{"formula": "SnHgPb2TeSe3", "sg": "Pm, no. 6", "case": "at 1.5 GPa", "xc": "r2SCAN", "volume [Å³/atom]": 28.2}
{"formula": "C5H5ClIAs", "sg": "P21/m", "xc": "rVV10", "volume [Å³/atom]": 16.2}
{"formula": "C14H9I", "sg": "Pnma, no. 62", "case": "at 6 GPa", "xc": "HSE06+D3(BJ)", "remark": "doubtful: the cell isn't fully relaxed", "theoretical band gap [eV]": 2.86}
{"formula": "Fe4SrBaO8", "sg": "P-31m, no. 162", "xc": "BEEF-vdW", "remark": "not the ground state; doubtful: it includes the strain energy of another functional's geometry", "formation energy [eV/atom]": -1.77}
{"formula": "Ni5IrGe3", "sg": "Amm2", "xc": "r2SCAN", "formation energy [eV/atom]": -0.22}
{"formula": "GePb2C2Sn", "sg": "I-4m2", "xc": "HISS", "density of states within about 0.2 eV of the Fermi level [states/eV per atom]": 0.326}
{"formula": "Pb3HgSe4", "sg": "P1", "xc": "r2SCAN", "volume [Å³/atom]": 29.2}
{"formula": "In3CuAg4", "sg": "P3m1, no. 156", "xc": "PBEsol", "formation energy [eV/atom]": 0.05}
{"formula": "Zr8SiC3", "sg": "R-3m, no. 166", "case": "at 8 GPa", "xc": "r2SCAN", "lattice constant a [Å]": 6.610, "lattice constant c [Å]": 16.87, "density [g/cm³]": 6.194, "mean distance to the nearest neighbour [Å]": 2.298, "shortest distance from Zr to its first shell of neighbours [Å]": 2.273, "longest distance from Zr to its first shell of neighbours [Å]": 2.493}
{"formula": "Al2BaS4", "sg": "I422, no. 97", "experiment": "Al2BaS4 (cubic, Pa-3): band gap = 4.1 eV", "xc": "HSE06", "theoretical band gap [eV]": 4.93}
{"formula": "AlCu6Ti", "sg": "Pmm2, no. 25", "xc": "EAM (force field)", "remark": "doubtful: it relaxed to a cell whose proportions differ from the given one's by over 8%", "shear modulus (Hill average) [GPa]": 27.60, "Young's modulus (Hill average) [GPa]": 75.08, "Poisson's ratio (Hill average)": 0.360, "longitudinal speed of sound in a polycrystal [km/s]": 4.232, "transverse speed of sound in a polycrystal [km/s]": 1.978, "elastic Debye temperature [K]": 279.0}
{"formula": "AgK5O2Se", "sg": "P4/mmm, no. 123", "case": "+2% uniaxial strain along [001]", "xc": "HSE06", "volume [Å³/atom]": 28.9}
{"formula": "SrCaPb4O10", "sg": "P1", "xc": "r2SCAN", "mean electron effective mass [m_e]": 0.33}
{"formula": "SbBS", "sg": "R-3m, no. 166", "xc": "rVV10", "bulk modulus [GPa]": 52}
{"formula": "ZnTi3N2", "sg": "P63/mmc, no. 194", "xc": "PBEsol", "volume [Å³/atom]": 11.7}
{"formula": "AgNa5As2S8", "sg": "Pm, no. 6", "xc": "r2SCAN+D3(BJ)", "theoretical smallest direct gap [eV]": 2.117}